{"formula": "SnO2 (P42/mnm) with Si on 4.17% of the Sn sites (1.1×10²¹ cm⁻³)", "case": "periodic array of neutral dopants, at the undoped r2SCAN lattice, no spin-orbit coupling", "xc": "TASK on r²SCAN geometries", "remark": "not checked against measurements", "computed energy gap of the pure host crystal [eV]": 2.653, "computed eigenvalue gap between occupied and empty bands of the doped system on the k-mesh used [eV]": 2.441}
{"formula": "heavily doped Si (Fd-3m) with Sn substituting for 1.85% of the host atoms (9.2×10²⁰ cm⁻³)", "case": "neutral dopants in a periodic supercell, undoped r2SCAN lattice parameters, without SOC", "xc": "DFT (r2SCAN)", "remark": "not checked against measurements", "computed energy gap of the pure host crystal [eV]": 0.779, "computed eigenvalue gap between occupied and empty bands of the doped system on the k-mesh used [eV]": 0.720}
{"formula": "bulk SnO2 (P42/mnm) in which Hf substitutes for 4.17 mol% of the Sn (dopant density 1.1×10²¹ cm⁻³)", "case": "neutral dopants in a periodic supercell, undoped r2SCAN lattice parameters, without SOC", "xc": "DFT (r2SCAN)", "remark": "not checked against measurements", "computed energy gap of the pure host crystal [eV]": 1.787, "computed eigenvalue gap between occupied and empty bands of the doped system on the k-mesh used [eV]": 1.946}
{"formula": "4H-SiC (space group P6₃mc) in which Ga replaces 2.08% of the C atoms (1.0×10²¹ cm⁻³)", "case": "ordered array of neutral impurities on hexagonal (h) sites, 4 nearest-neighbor Si, pure host's r2SCAN lattice, local symmetry 3m, spin-orbit coupling neglected", "xc": "LAK on r²SCAN geometries", "remark": "not checked against measurements", "computed energy gap of the pure host crystal [eV]": 3.008}
{"formula": "Ge (Fd-3m) with Si on 0.781% of the Ge sites (3.4×10²⁰ cm⁻³)", "case": "periodic array of neutral dopants, at the undoped r2SCAN lattice, no spin-orbit coupling, conduction band edge taken at L", "xc": "HSE06 on r²SCAN geometries", "remark": "not checked against measurements; the band edge that is followed isn't the host's outermost in this method", "computed energy gap of the pure host crystal [eV]": 0.736}
{"formula": "heavily doped Ge (Fd-3m) with B substituting for 0.781% of the host atoms (3.4×10²⁰ cm⁻³)", "case": "periodic arrangement of neutral dopant atoms, undoped bulk r2SCAN cell dimensions, without spin-orbit coupling, E_CBM evaluated at L", "xc": "TASK on r²SCAN geometries", "remark": "not checked against measurements; the band edge that is followed isn't the host's outermost in this method", "computed energy gap of the pure host crystal [eV]": 0.785}
{"formula": "InAs (F-43m) with B on 6.25% of the In sites (1.1×10²¹ cm⁻³)", "case": "periodic array of neutral dopants, at the undoped r2SCAN+rVV10 lattice, no spin-orbit coupling", "xc": "TASK on r²SCAN geometries", "remark": "not checked against measurements", "computed energy gap of the pure host crystal [eV]": 0.654, "computed eigenvalue gap between occupied and empty bands of the doped system on the k-mesh used [eV]": 0.403}
{"formula": "Sb-doped SnO2 (P42/mnm, 2.08% of Sn sites substituted, 5.7×10²⁰ cm⁻³)", "case": "neutral dopants in a periodic supercell, undoped r2SCAN lattice parameters, without SOC", "xc": "DFT (r2SCAN)", "remark": "not checked against measurements", "computed energy gap of the pure host crystal [eV]": 1.787}
{"formula": "Sb-doped Si3Ge (P-4m2, 2.08% of Si sites substituted, 7.5×10²⁰ cm⁻³)", "case": "ordered alloy, periodic array of neutral dopants, site beside 2 Si and 2 Ge, at the undoped r2SCAN lattice, site symmetry mm2, no spin-orbit coupling", "xc": "TASK on r²SCAN geometries", "remark": "not checked against measurements", "computed energy gap of the pure host crystal [eV]": 0.757}
{"formula": "Ia-3 In2O3 with 9.5×10²⁰ Sc atoms/cm³ occupying 3.12% of the In positions", "case": "periodic supercell, dopant charge state q = 0, site next to 6 O, undoped r2SCAN cell parameters, site point group 2, SOC not included", "xc": "HSE06 on r²SCAN geometries", "remark": "not checked against measurements", "computed energy gap of the pure host crystal [eV]": 2.587}
{"formula": "heavily cadmium-doped ZnO (P63mc, 2.78% of the zinc replaced, 1.2×10²¹ dopant atoms/cm³)", "case": "neutral dopants in a periodic supercell, undoped r2SCAN lattice parameters, without SOC", "xc": "DFT (r2SCAN)", "remark": "not checked against measurements", "computed energy gap of the pure host crystal [eV]": 1.232, "computed eigenvalue gap between occupied and empty bands of the doped system on the k-mesh used [eV]": 1.183}
{"formula": "In2O3 (space group Ia-3) with 6.25% of the In atoms replaced by Lu (1.9×10²¹ cm⁻³)", "case": "periodic supercell, dopant charge state q = 0, site next to 6 O, undoped r2SCAN cell parameters, site point group 2, SOC not included", "xc": "DFT (r2SCAN)", "remark": "not checked against measurements", "computed energy gap of the pure host crystal [eV]": 1.647}
{"formula": "Si3Ge (P-4m2) with In on 0.694% of the Si sites (2.5×10²⁰ cm⁻³)", "case": "ordered alloy, periodic array of neutral dopants, site beside 2 Si and 2 Ge, at the undoped r2SCAN lattice, site symmetry mm2, no spin-orbit coupling", "xc": "DFT (r2SCAN)", "remark": "not checked against measurements", "computed energy gap of the pure host crystal [eV]": 0.553}
{"formula": "ZnO (P63mc) with B on 6.25% of the Zn sites (2.6×10²¹ cm⁻³)", "case": "periodic array of neutral dopants, at the undoped r2SCAN lattice, no spin-orbit coupling", "xc": "LAK on r²SCAN geometries", "remark": "not checked against measurements", "computed energy gap of the pure host crystal [eV]": 1.464}
{"formula": "Ge (Fd-3m) with B on 3.12% of the Ge sites (1.4×10²¹ cm⁻³)", "case": "periodic array of neutral dopants, at the undoped r2SCAN lattice, no spin-orbit coupling, conduction band edge taken at L", "xc": "DFT (r2SCAN)", "remark": "not checked against measurements; the band edge that is followed isn't the host's outermost in this method", "computed energy gap of the pure host crystal [eV]": 0.448}
{"formula": "heavily germanium-doped ZnO (P63mc, 2.78% of the zinc replaced, 1.2×10²¹ dopant atoms/cm³)", "case": "neutral dopants in a periodic supercell, undoped r2SCAN lattice parameters, without SOC", "xc": "DFT (r2SCAN)", "remark": "not checked against measurements", "computed energy gap of the pure host crystal [eV]": 1.232}
{"formula": "bulk SnO2 (P42/mnm) in which Zr substitutes for 4.17 mol% of the Sn (dopant density 1.1×10²¹ cm⁻³)", "case": "neutral dopants in a periodic supercell, undoped r2SCAN lattice parameters, without SOC", "xc": "TASK on r²SCAN geometries", "remark": "not checked against measurements", "computed energy gap of the pure host crystal [eV]": 2.653, "computed eigenvalue gap between occupied and empty bands of the doped system on the k-mesh used [eV]": 2.843}
{"formula": "heavily doped InGaZnO4 (R3m) in which 3.1×10²¹ germanium atoms per cm³ replace 25% of the zinc atoms", "case": "crystalline, Ga and Zn in distinct layers, ordered neutral dopants, lattice constants fixed at pristine r2SCAN values, SOC neglected", "xc": "DFT (r2SCAN)", "remark": "not checked against measurements", "computed energy gap of the pure host crystal [eV]": 1.748}
{"formula": "heavily zirconium-doped ZnO (P63mc, 6.25% of the zinc replaced, 2.6×10²¹ dopant atoms/cm³)", "case": "neutral dopants in a periodic supercell, undoped r2SCAN lattice parameters, without SOC", "xc": "DFT (r2SCAN)", "remark": "not checked against measurements", "computed energy gap of the pure host crystal [eV]": 1.232}
{"formula": "F-43m InP containing 6.1×10²⁰ cm⁻³ of C_P defects (3.12% of P sites)", "case": "periodic impurity array (q = 0), undoped r2SCAN+rVV10 latt. params., w/o SOC", "xc": "TASK on r²SCAN geometries", "remark": "not checked against measurements", "computed energy gap of the pure host crystal [eV]": 1.835}
{"formula": "heavily calcium-doped ZnO (P63mc, 2.78% of the zinc replaced, 1.2×10²¹ dopant atoms/cm³)", "case": "neutral dopants in a periodic supercell, undoped r2SCAN lattice parameters, without SOC", "xc": "LAK on r²SCAN geometries", "remark": "not checked against measurements", "computed energy gap of the pure host crystal [eV]": 1.465, "computed eigenvalue gap between occupied and empty bands of the doped system on the k-mesh used [eV]": 1.549}
{"formula": "2H-MoS2 (P63/mmc) doped on the Mo site to Nb/(Nb + Mo) = 12.5% (2.3×10²¹ cm⁻³)", "case": "bulk layered host at its undoped r2SCAN+rVV10 lattice constants, regularly spaced neutral dopants, without spin-orbit effects", "xc": "TASK on r²SCAN+rVV10 geometries", "remark": "not checked against measurements; the band edge that is followed isn't the host's outermost in this method", "computed energy gap of the pure host crystal [eV]": 1.225}
{"formula": "SnO2 (P42/mnm) with F on 2.08% of the O sites (1.1×10²¹ cm⁻³)", "case": "periodic array of neutral dopants, at the undoped r2SCAN lattice, no spin-orbit coupling", "xc": "DFT (r2SCAN)", "remark": "not checked against measurements", "computed energy gap of the pure host crystal [eV]": 1.787}
{"formula": "4H-SiC (space group P6₃mc) in which As replaces 2.08% of the C atoms (1.0×10²¹ cm⁻³)", "case": "ordered array of neutral impurities on hexagonal (h) sites, 4 nearest-neighbor Si, pure host's r2SCAN lattice, local symmetry 3m, spin-orbit coupling neglected", "xc": "HSE06 on r²SCAN geometries", "remark": "not checked against measurements", "computed energy gap of the pure host crystal [eV]": 3.136}